First-principles data

At the optB88-vdW//rev-vdW-DF2 level, the reaction Co(CH3N(CH2)CH2CH2N(CH3)CH3)* → Co* + CH3N(CH2)CH2CH2N(CH3)CH3* on Al/Co-terminated CoAl(110) precovered with 2.2 I per nm² (supercell area of 0.91 nm²) (remark: the same calculation in rev-vdW-DF2 missed its lab check on clean surfaces' barriers; the barrier may be too high, as the path starts above the reactants' lowest state; only an estimate, as no saddle converged) shows an E<sub>a</sub> from the adsorbed reactant of 1.61 eV and a reverse barrier height, E<sub>b</sub>,rev, from products at infinite separation on the surface of 1.08 eV.
At the r2SCAN+rVV10//rev-vdW-DF2 level, solid Gd(hmds)(C5Me5)2 (molecular solid, P-3, 6 f.u. per primitive cell, assumed isostructural with the lanthanum analogue) (remark: the same calculation in rev-vdW-DF2 missed its lab check on differences between like compounds) shows an electronic sublimation energy (no vibrational corrections) of 152.3 kJ mol⁻¹ and a molar enthalpy of sublimation at T = 298 K, taken as the electronic sublimation energy minus 2RT of 147.3 kJ mol⁻¹.
According to r2SCAN+rVV10 on r2SCAN geometries, an Mo atom inserted into amorphous MgAl<sub>2</sub>O<sub>4</sub> (charge state 0, averaged over the lowest-energy site in each cell) (remark: not checked against measurements; a learned potential made the glass) has a solution energy with respect to elemental bulk Mo of 5.26 eV and a formation energy with μ_Mo set to the energy of an isolated Mo atom of -0.73 eV.
At the ωB97X-D3(BJ) level, the gas-phase protolysis RuCp2 + CH3C(O)OH → Ru(CH3C(O)O)Cp + CpH shows a r(Ru–C) of the reacting bond in the first reactant of 2.17 Å, a MBO of the reacting Ru–C bond in reactant 1 of 2.44, a Hirshfeld stockholder charge of the first reactant's ruthenium atom of 0.30 e, an internuclear distance of the reacting H–O bond in the second reactant of 0.97 Å and a H–O Mayer bond order in the second reactant (reacting bond) of 0.95.
At the r2SCAN level, a Zn atom (bonded to 4 O; 3.19 Å from the defect) at interstitial H (charge -1; as H on metal; nearest metals Zn at 1.6 Å, Zn at 1.7 Å, Zn at 2.9 Å, Zn at 3.1 Å and Zn at 3.2 Å) in amorphous In-Ga-Zn oxide (In:Ga:Zn = 1:3:6) (remark: not checked against measurements; a learned potential made the glass; usually not the lowest form at this charge; includes a lasting rearrangement of the glass; without the cell's charged background, about 0.2 eV higher per unit of positive charge; with the core hole its sign may differ) shows an initial-state Zn 1s core-level shift (CLS) from the mean Zn binding energy in the defect-free film of 0.17 eV and a Zn 1s binding energy shift in the initial-state approximation, relative to the same atom without the defect of 0.10 eV.
According to r2SCAN, an O atom (neighbours Ga at 1.84 Å (which has 4 O), In at 2.16 Å (4 O), In at 2.19 Å (6 O), In at 2.44 Å (6 O); 2.66 Å from the defect) at an O vacancy (charge +2; the missing O was bonded to 2 In, 1 Ga and 1 Zn; nearest metals Zn at 2.3 Å, Ga at 2.3 Å, In at 2.4 Å, In at 2.4 Å and Zn at 3.7 Å) in non-crystalline InGaZnO<sub>4</sub> formed by cooling at 3 kelvin per picosecond (remark: such values missed their lab check; a learned potential made the glass) has a ¹⁷O quadrupole coupling constant (C_Q) of -3.09 MHz and a η<sub>Q</sub> of 0.15.
According to HSE06, the Ba-Zr pair (Ba<sub>Hf</sub>–Zr<sub>Hf</sub>) in m-HfO<sub>2</sub> (charge -1, spin 1/2, about C1 symmetry, nucleus: Hf with 7 O at 1.98 to 2.31 Å, 2.29 Å from the atom with the most spin) (remark: this charge is never the stable one) has a Voronoi spin population of the atom of -0.013 electrons, a spin-up minus spin-down s occupation in the atom's PAW sphere of -0.001 electrons, a PAW-sphere p spin population of the atom of -0.001 electrons and a d-projected spin magnetization within the atom's PAW sphere of -0.012 electrons.
According to LC-ωPBE-D3(BJ)/SMD//B3LYP-D4 with no outer waters, the aqueous conversion of [Zn(C2H6O7P2)(H2O)4] (octahedral, singlet, ligand bound by 2 phosphoryl O, protonated at alcohol O and phosphoryl O ×2) to [Zn(C2H6O7P2)(H2O)3] (trigonal bipyramidal, singlet, ligand bound by 2 phosphoryl O, protonated at alcohol O and phosphoryl O ×2) (balanced by liquid water; ligand, in any protonation state: 1-hydroxyethane-1,1-diphosphonate) (remark: not checked against measurements) has a standard Gibbs energy difference (products − reactants) at 25 °C of 2.1 kJ mol⁻¹.
At the r2SCAN+rVV10 on rescaled rev-vdW-DF2 geometries level, subsurface interstitial Cl under the Mo/Si-terminated tetragonal MoSi2(110) surface (1.9 Cl atoms/nm², most stable site 2.15 to 4.3 Å deep) (remark: the same calculation in rev-vdW-DF2 missed its lab check on pure metals; metastable, as a structure with a displaced host atom lies over 1 eV lower) shows a reaction energy for HCl(g) → Cl(absorbed) + ½ H<sub>2</sub>(g) (negative if exothermic) of 8.68 eV and an E<sub>rel</sub> with respect to Cl_ads of 10.11 eV.
According to r2SCAN-D4//ωB97X-D3(BJ), the gas-phase ion-pair formation e⁻ + CoCp(C2Me2) → CoCp⁻ + MeC≡CMe⁺ + e⁻ (C2Me2: 2-butyne) (remark: not checked against measurements; a ground state's spin is unsure; a structure keeps a stray imaginary mode) has a thermodynamic threshold energy at 0 K of 10.46 eV.
According to optB86b-vdW on r2SCAN geometries, Y diffusing by the vacancy mechanism in trigonal Nb<sub>2</sub>N (space group P-31m) (Nb-substitutional, in a pair with V_Nb, rich limits at Δμ<sub>i</sub> = 0 or zero vacancy formation energy, whichever is reached first, without other compounds) (remark: the same calculation in r2SCAN missed its lab check; diffusion in real samples may be far faster) has an E<sub>a</sub> for diffusion, equilibrium c<sub>v</sub>, Nb-rich of 6.30 eV and an E<sub>a</sub> for diffusion, equilibrium c<sub>v</sub>, N-rich of 4.72 eV.
According to r2SCAN, the Si–vacancy pair (Si<sub>C</sub>–v<sub>C</sub>) in diamond (C) (overall spin moment 1 μB when the defect charge is -1, 0 μB when it is -2) (remark: this method missed its lab check) has a (-1/-2) defect level above the top of the valence band of 1.91 eV and a (-1/-2) defect level below the bottom of the conduction band of 2.45 eV.